Compound  Symmetry  Method  DOS at the Fermi level [per eV per atom]
Sr2Zn3GaSn4  P-4m2  DFT-r2SCAN  0.23
Ca3Pd3Zn2  Cmcm  DFT-r2SCAN  0.36